Calculated properties

r2SCAN+rVV10 predicts that a wurtzite-structured Ga0.67Sc0.33N(0001) thin film with zirconium-terminated ZrB2(0001) top and bottom electrodes shorted together (8 cation planes thick, ordered alloy with zigzag chains of the rarer cation, AlB2-type ZrB2 strained to fit the film, single domain) (remark: this method missed its lab check; an interface reacted; carriers spilled into the film in r2SCAN+rVV10, so barriers and fields reflect a pinned band edge, not the interface; includes any change in the interface's bonding) has a switching-induced shift of the electron injection barrier (P away from minus toward the electrode) of -2.00 eV and an eff. screening length of -0.069 Å.
DFT-r2SCAN gives rutile-phase GeO2 (space group P42/mnm) with 6.25% of the Ge atoms replaced by Mo (2.2×10²¹ cm⁻³) (periodic array of neutral dopants, at the undoped r2SCAN lattice, no spin-orbit coupling) (remark: not checked against measurements) a Mo share of the CB edge of 0.9 % and a minority-minus-majority spin splitting of the conduction band minimum (CBM) of 0.024 eV.
DFT-r2SCAN gives hydrogen interstitial defect in amorphous In-W-Zn oxide of metal composition In:W:Zn = 3:1:2 (charge -1, as a hydroxyl whose O is bonded to In at 2.12 Å, In at 2.13 Å, with the next O 1.82 Å from H) (remark: a learned potential made the glass; this method's wavenumbers just missed their lab check) an O-H stretching frequency in the harmonic approximation of 3295 cm-1, a r(O–H) of 0.987 Å and a net Bader charge of H of 0.61 e.
r2SCAN+rVV10 predicts that the band of the Si-H stretch of SiH bonded to three Si (4 modes per cell) beside the reacting site before the step SnCl4(g) → SnCl3* + Cl* (at two bonded surface atoms (bare Si and bare Si)) on otherwise H-passivated (110) surface of Si (1.3 nm² cell) has an average bond length for the stretching mode of 1.495 Å and a Cartesian interatomic force constant along the bond of 15.8 eV/Å².
harmonic transition-state theory on RPBE//rev-vdW-DF2 predicts that the reaction of adsorbed Ti(CH3)Cl3 with adsorbed hydrogen to form adsorbed TiCl3 and adsorbed CH4 on Si/Ti-terminated C54-TiSi2(131), with cell axes ordered a < b < c has a log10 of the forward rate constant in s⁻¹ at 200 °C, per site at unit coverages of 6.5, a log10 of the forward rate constant in s⁻¹ at 300 °C, per site at unit coverages of 7.7, a log10 of the forward rate constant in s⁻¹ at 400 °C, per site at unit coverages of 8.5 and a log10 k_b (s⁻¹ per site, unit coverages) at 300 °C of -7.4.
LAK with a full core hole on r2SCAN geometries gives an O atom (neighbours Zn at 2.03 Å (which has 5 O), In at 2.20 Å (5 O), In at 2.23 Å (5 O), In at 2.32 Å (6 O)) in amorphous indium zinc oxide with an atomic In:Zn ratio of 5:1 (defect-free, quenched sample 4, 1 eV broadening, energy scale calibrated to ZnO's measured peak) (remark: not checked against measurements; a learned potential made the glass) a peak absorption cross section at the oxygen K edge (1st peak out of 4) of 0.91 Mb, an oxygen K-edge photoabsorption cross section at peak 2 of 4 of 0.68 Mb, a σ_peak (O K-edge XAS, peak 3 of 4) of 0.75 Mb and an O K-edge NEXAFS peak height (absolute cross section, 4th of 4 peaks) of 0.41 Mb.
DFT-r2SCAN gives decohesion at a (001) layer of rhenium atoms substituting for molybdenum in MoSi2 in I4/mmm (C11b structure, 2.44 Re per nm² or 1 per 4 primitive cells of the plane, neutral cell, cut between atomic planes 1.33 Å apart, with Si outermost on both sides, with Re on the relaxed surface after cleaving) an E_vac − E_F (of the face with Re) of 4.6 eV.
DFT-r2SCAN gives chlorine substituting for oxygen in amorphous InGaZnO4 generated with a cooling rate of 270 K/ps (mean over sites) (remark: a learned potential made the glass; not checked against measurements; some of its traps are shallow in r2SCAN, and may ionise in a larger cell) a (-1/+1) charge transition level below the CBM of -0.75 eV.
RPBE//rev-vdW-DF2 predicts that CH3CCH2 adsorbed on Al/Cu-terminated θ-CuAl2(101) (remark: the same calculation in rev-vdW-DF2 missed its lab check) has an energy of formation from CH4(g) and H2(g) of 3.44 eV.
DFT-r2SCAN predicts that V(O)–H(i) in wurtzite BeO (charge -3, C1 symmetry, local vibrational mode: the 3rd highest of 3, a bend or wag of H across its bonds to Be and Be) has a harmonic vibrational frequency of 1201 cm-1 and a harmonic frequency calculated in the 104-atom host supercell with one k-point of 1156 cm-1.
ωB97M-V/SMD//B3LYP-D4 with 12 explicit outer waters predicts that [VO(C6H5O7)(OH)(H2O)]⁻(aq) (octahedral, singlet, ligand bound by 1 alcohol O and 2 carboxyl O, protonated at carboxyl O; ligand, in any protonation state: citrate) has a net IAO charge on the outer-sphere waters of -0.15 e.
a mean-field microkinetic model on RPBE//rev-vdW-DF2 (worse than guessing on published processes) predicts that thermal ALD of CoSi2 on Co/Si-terminated CoSi2(110) using Co(acac)3 followed by SiH3CH3 (doses: 10 Pa for 2 s then 100 Pa for 10 s, with 5 s purges, acac: acetylacetonate) (remark: this model missed its lab check; the model has no sink for the precursor's carbon, so any that stays limits growth; no growth of CoSi2, with solid SiC favoured; that may be false, as this functional puts deposition too far uphill; not yet steady) has a net Co loading per cycle at T = 100 °C of 0.00 atoms/nm² and a net Si loading per cycle at T = 100 °C of 0.0081 atoms/nm².